DFT results

formula	case	method	remark	result
amorphous In-Zn mixed oxide with a molar In-to-Zn ratio of 1:5	Zn atom (bonded to 4 O; 2.33 Å from the defect) at an O vacancy (charge +2; the missing O was bonded to 4 Zn; nearest metals Zn at 2.2 Å, Zn at 2.2 Å, Zn at 2.3 Å, Zn at 2.6 Å and In at 2.9 Å)	LAK on r2SCAN geometries	such values missed their lab check; a learned potential made the glass	quadrupole coupling C_Q of ⁶⁷Zn 24.5 MHz
amorphous 2:1:3 indium-gallium-zinc oxide	Zn atom (neighbours O at 1.97, 1.99 and 2.06 Å; H at 1.63 Å; nearest metal Zn at 2.81 Å; 1.63 Å from the defect) at interstitial H (charge -1; as H on metal; nearest metals Zn at 1.6 Å, Zn at 1.7 Å, Zn at 2.8 Å, Zn at 2.8 Å and Ga at 3.0 Å)	HSE06 on r2SCAN geometries	such values missed their lab check; a learned potential made the glass; usually not the lowest form at this charge	quadrupole coupling C_Q of ⁶⁷Zn 15.5 MHz; field-gradient asymmetry η 0.13
amorphous Ga-Zn mixed oxide with a molar Ga-to-Zn ratio of 1:5	Zn atom (bonded to 4 O at 1.91 to 2.23 Å), sample 4, generated by quenching, no defect introduced	r2SCAN with semicore states	such values missed their lab check; a learned potential made the glass	quadrupole coupling C_Q of ⁶⁷Zn 30.8 MHz
amorphous In-Zn mixed oxide with a molar In-to-Zn ratio of 1:2	Zn atom (bonded to 4 O; 2.92 Å from the defect) at an O vacancy (charge +2; the missing O was bonded to 1 In and 3 Zn; nearest metals Zn at 2.1 Å, Zn at 2.3 Å, In at 2.6 Å, Zn at 2.9 Å and Zn at 2.9 Å)	r²SCAN	such values missed their lab check; a learned potential made the glass	quadrupole coupling C_Q of ⁶⁷Zn 23.3 MHz; field-gradient asymmetry η 0.50
amorphous Ga-Zn mixed oxide with a molar Ga-to-Zn ratio of 1:2	Zn atom (bonded to 2 O and 1 H; to 4 O without the defect; 1.32 Å from the defect) at an O vacancy holding one H (charge -1; as H on metal; the missing O was bonded to 1 Ga and 3 Zn; nearest metals Zn at 1.3 Å, Ga at 1.7 Å, Zn at 2.0 Å, Zn at 2.1 Å and Zn at 3.2 Å)	r²SCAN	such values missed their lab check; a learned potential made the glass; it may ionize in a larger cell; metals trap two of the electrons, and in HSE06 such forms are almost never as stable as charge +1	quadrupole coupling C_Q of ⁶⁷Zn 13.2 MHz; field-gradient asymmetry η 0.86
amorphous In-Zn oxide (In:Zn = 1:3)	Zn atom (neighbours O at 1.95, 1.95, 2.01 and 2.04 Å; nearest metal Zn at 2.78 Å; 2.17 Å from the defect) at interstitial H (charge +1; as a hydroxyl; nearest metals Zn at 2.2 Å, Zn at 2.3 Å, Zn at 2.5 Å, Zn at 2.7 Å and Zn at 2.7 Å)	r²SCAN	such values missed their lab check; a learned potential made the glass; the sign means little, as η is near 1	quadrupole coupling C_Q of ⁶⁷Zn 10.5 MHz; field-gradient asymmetry η 0.98
amorphous 1:3:6 indium-gallium-zinc oxide	Zn atom (bonded to 4 O at 1.96 to 2.07 Å), sample 6, generated by quenching, no defect introduced	LAK on r2SCAN geometries	such values missed their lab check; a learned potential made the glass; the sign means little, as η is near 1	quadrupole coupling C_Q of ⁶⁷Zn 17.0 MHz
amorphous Ga-Zn oxide (Ga:Zn = 1:1)	Zn atom (bonded to 4 O; 3.80 Å from the defect) at an O vacancy (charge 0; the missing O was bonded to 2 Ga and 1 Zn; nearest metals Ga at 1.5 Å, Ga at 1.7 Å, Ga at 3.5 Å, Ga at 3.6 Å and Zn at 3.6 Å)	LAK on r2SCAN geometries	such values missed their lab check; a learned potential made the glass; includes a lasting rearrangement of the glass	quadrupole coupling C_Q of ⁶⁷Zn 14.4 MHz